{"compound": "Tb-Pd-Al compound TbPd5Al2", "space_group": "I4/mmm", "method": "r²SCAN", "remark": "4f moments left out", "magnetization M [μB/atom]": 0.00}
{"compound": "ordered Sc1.5Al0.5N", "space_group": "P6_3/mmc", "method": "r²SCAN", "magnetization M [μB/atom]": 0.00}
{"compound": "Ca8La8Mn7Fe8ScO48", "space_group": "P1", "method": "r2SCAN+U", "magnetization M [μB/atom]": 0.75}
{"compound": "Pd-Cu compound Pd4Cu3", "space_group": "C2/m", "method": "r²SCAN", "magnetization M [μB/atom]": 0.00}
{"compound": "Pt4Cu3Ge", "space_group": "P4/mmm", "method": "r²SCAN", "magnetization M [μB/atom]": 0.00}
{"compound": "In8Te12Se3", "space_group": "C2/c", "method": "r2SCAN+rVV10", "magnetization M [μB/atom]": 0.00}
{"compound": "Cu-In compound Cu23In6", "space_group": "Fm-3m", "method": "r²SCAN", "magnetization M [μB/atom]": 0.00}
{"compound": "rhombohedral CrBr3", "method": "r2SCAN+rVV10", "magnetization M [μB/atom]": 0.75, "measured": "saturation moment per atom 0.75 μB (extrapolated to 0 K)"}
{"compound": "Li3Pb", "space_group": "Fm-3m", "method": "r²SCAN", "magnetization M [μB/atom]": 0.00}
{"compound": "LaNi4Sb3O12", "space_group": "P1", "method": "r2SCAN+U+rVV10", "magnetization M [μB/atom]": 0.00}
{"compound": "ScSbS3", "space_group": "R3m", "method": "optB86b-vdW", "magnetization M [μB/atom]": 0.00}
{"compound": "Mn5Ga2Ge", "space_group": "I4/mmm", "method": "r²SCAN", "magnetization M [μB/atom]": 0.00}
{"compound": "iron aluminum silicide (Fe4Al3Si)", "space_group": "P4/mmm", "method": "r²SCAN", "magnetization M [μB/atom]": 0.00}
{"compound": "lanthanum gold carbide (La6Au2C)", "space_group": "P2_1/c", "method": "r²SCAN", "magnetization M [μB/atom]": 0.00}
{"compound": "CrW7(P2O7)8", "space_group": "P-1", "method": "r2SCAN+U", "remark": "the magnetic order is undecided", "magnetization M [μB/atom]": 0.05}
{"compound": "Ti-W-Re compound Ti2WRe", "space_group": "Fm-3m", "method": "r²SCAN", "magnetization M [μB/atom]": 0.00}